Q: What does PET-MAD-S 1.6 (machine-learned potential) give for Al2Ru in Fddd, orthorhombic (uniaxial strain ∥ [100]: +1%)?
A: The strain-induced change in total energy is 1.271 meV atom⁻¹ and the uniaxial stress σ (positive in tension) is 2.950 GPa.

Q: What does SevenNet-0 (machine-learned potential) give for wurtzite GaN (+3.6% (0001) biaxial strain, out-of-plane dimension fixed)?
A: The strain-induced change in total energy is 39.04 meV atom⁻¹ and the avg. in-plane stress (+ = tension) is 13.65 GPa.

Task: estimate the LDA result for 1T-HfS2 in P-3m1, trigonal (-1.5% equibiaxial strain in (0001)).
Answer: strain-induced change in total energy 5.378 meV atom⁻¹ and avg. in-plane stress (+ = tension) -2.848 GPa

Task: estimate the SevenNet-0 (machine-learned potential) result for Al3In2Y3N8 in Cm, monoclinic (-2.4% (001) biaxial strain, out-of-plane dimension fixed).
Answer: strain-induced change in total energy 17.22 meV atom⁻¹ and avg. in-plane stress (+ = tension) -10.02 GPa